First-principles data

At the r2SCAN meta-GGA level, HfTi4Ta3N8 (R-3m) shows a colour CIELAB (L*) of 94, a colour CIELAB (a*) of -2, a colour CIELAB (b*) of 12 and a colour CIELAB (C*) of 12.
According to r2SCAN meta-GGA, Sr2Zn3InGa4 (P-4m2) has a colour CIELAB (L*) of 79, a colour CIELAB (a*) of -2, a colour CIELAB (b*) of 0.00 and a colour CIELAB (C*) of 2.
At the r2SCAN meta-GGA level, NbPdW (P4/nmm) shows a colour CIELAB (L*) of 81, a colour CIELAB (a*) of -1, a colour CIELAB (b*) of 1 and a colour CIELAB (C*) of 1.
At the r2SCAN meta-GGA level, Al<sub>2</sub>NTa<sub>3</sub> (P4<sub>1</sub>32) shows a colour CIELAB (L*) of 78, a colour CIELAB (a*) of -1, a colour CIELAB (b*) of 6 and a colour CIELAB (C*) of 7.
According to r2SCAN meta-GGA, Ca<sub>2</sub>RhZn<sub>3</sub> (P6<sub>3</sub>/mmc) has a colour CIELAB (L*) of 82, a colour CIELAB (a*) of -1, a colour CIELAB (b*) of 2 and a colour CIELAB (C*) of 2.
At the r2SCAN meta-GGA level, AlVZr (P4mm) shows a colour CIELAB (L*) of 79, a colour CIELAB (a*) of 2, a colour CIELAB (b*) of 1 and a colour CIELAB (C*) of 2.
According to r2SCAN meta-GGA, CoMn<sub>2</sub>NPt (P4/mmm) has a colour CIELAB (L*) of 77, a colour CIELAB (a*) of 0.00, a colour CIELAB (b*) of 1 and a colour CIELAB (C*) of 1.
According to r2SCAN meta-GGA, IrTiZn<sub>3</sub> (P2<sub>1</sub>/m) has a colour CIELAB (L*) of 80, a colour CIELAB (a*) of 0.00, a colour CIELAB (b*) of 2 and a colour CIELAB (C*) of 2.
According to r2SCAN meta-GGA, ordered CaMg<sub>0.75</sub>Zn<sub>0.25</sub> (P4/mmm) has a colour CIELAB (L*) of 82, a colour CIELAB (a*) of -1, a colour CIELAB (b*) of 1 and a colour CIELAB (C*) of 1.
At the r2SCAN meta-GGA level, PdY<sub>6</sub>Zn<sub>5</sub> (Immm) shows a colour CIELAB (L*) of 74, a colour CIELAB (a*) of 1, a colour CIELAB (b*) of 2 and a colour CIELAB (C*) of 2.
At the r2SCAN meta-GGA level, InNiPt<sub>2</sub> (P4/mmm) shows a colour CIELAB (L*) of 84, a colour CIELAB (a*) of 1, a colour CIELAB (b*) of 1 and a colour CIELAB (C*) of 2.
According to r2SCAN meta-GGA, TaZn<sub>8</sub> (I4/mmm) has a colour CIELAB (L*) of 81, a colour CIELAB (a*) of 0.00, a colour CIELAB (b*) of -1 and a colour CIELAB (C*) of 1.
At the r²SCAN+rVV10 level, AsS<sub>2</sub>Sn<sub>6</sub>Te<sub>3</sub> (C2/m) shows a colour CIELAB (L*) of 86, a colour CIELAB (a*) of 0.00, a colour CIELAB (b*) of 1 and a colour CIELAB (C*) of 1.
According to r2SCAN meta-GGA, CuN<sub>2</sub>SnTi<sub>4</sub> (P-6m2) has a colour CIELAB (L*) of 78, a colour CIELAB (a*) of -3, a colour CIELAB (b*) of 2 and a colour CIELAB (C*) of 4.
At the r2SCAN meta-GGA level, SrAg2Au3 (P6/mmm) shows a colour CIELAB (L*) of 88, a colour CIELAB (a*) of -4, a colour CIELAB (b*) of 27 and a colour CIELAB (C*) of 27.
At the r2SCAN meta-GGA level, Ga<sub>6</sub>Ir<sub>7</sub>Y<sub>4</sub> (Im-3m) shows a colour CIELAB (L*) of 74, a colour CIELAB (a*) of -2, a colour CIELAB (b*) of -4 and a colour CIELAB (C*) of 4.